First-principles data

Formula, System, Method, Remark, "Average Bader charge per cation in cation layer 1 from each surface, both sides averaged [e]", "Average Bader charge per cation in cation layer 2 from each surface, both sides averaged [e]", "Average Bader charge per cation in cation layer 3 from each surface, both sides averaged [e]", "Average Bader charge per cation in cation layer 4 from each surface, both sides averaged [e]"
free-standing slab model of the anatase (I41/amd) TiO₂ (100) surface containing 8 cation layers, "cell: 2×1, cell area: 72 Å², H₂O uptake: 10 per face per cell", r2SCAN+rVV10, not checked against measurements, 2.36, 2.35, 2.36, 2.36